Calculated properties

Task: estimate the PBEsol result for SiSn (Pmma, No. 51) (under biaxial strain of -3.6% in the (100) plane, other dimensions fixed).
Answer: frequency of the lowest Γ-point optical mode (negative values denote imaginary frequencies) -44.64 cm^-1

Q: What does LDA give for TiZrN₂ (P6̄m2, No. 187)?
A: The a-axis length is 3.027 angstrom, the lattice parameter c is 5.226 angstrom, the ρ_calc is 6.690 g/cc, the average nearest-neighbour interatomic distance is 2.162 angstrom, the shortest bond length from Ti to its first coordination sphere is 2.140 angstrom and the maximum distance from Ti to its first-shell neighbors is 2.140 angstrom.

Q: What does HSE06 give for a freestanding sheet of molybdenum ditelluride?
A: The calculated smallest valence-to-conduction band gap at the same k-point is 1.680 eV.

Task: estimate the r2SCAN result for ThIn₄C₄ (I4/m, No. 87).
Answer: formation energy 0.58 eV per atom

Q: What does r2SCAN give for nickel monosilicide (Pmmn, No. 59) (-1.5% [001] uniaxial strain)?
A: The maximum distance from Si to its first-shell neighbors is 2.639 angstrom and the strain averaged over the two transverse directions is 0.473 %.

Task: estimate the r2SCAN+D3(BJ) result for Al₂TeSe (P6₃mc, No. 186).
Answer: bulk modulus B0 27 GPa

Q: What does CHGNet 0.3.0 (machine-learned potential) give for Li₃Fe₃TeO₈ (R3̄m, No. 166) (+1.6% [0001] uniaxial strain)?
A: The average volume per atom is 11.0 Å^3/atom.

Q: What does PBE give for a freestanding sheet of bismuth triselenide (biaxial in-plane strain ε = +1%)?
A: The frequency of the lowest Γ-point optical mode (negative values denote imaginary frequencies) is 36.71 cm^-1.

Task: estimate the MACE-MPA-0 (machine-learned potential) result for Cr₂MoO₉ (P3̄m1, No. 164).
Answer: average volume per atom 13.3 Å^3/atom

Q: What does WC give for marcasite FeS2 (Pnnm) (+1.5% biaxial strain in the (001) plane)?
A: The calculated smallest valence-to-conduction band gap at the same k-point is 0.980 eV.

Q: What does PBE give for cubic perovskite BaMoO₃ (Pm3̄m, No. 221)?
A: The density of electronic states g(E) within roughly 0.2 eV on either side of the Fermi level is 0.396 states/eV per atom.

Task: estimate the PBEsol result for In2NiSn (P3m1).
Answer: density of electronic states g(E) within roughly 0.2 eV on either side of the Fermi level 0.534 states/eV per atom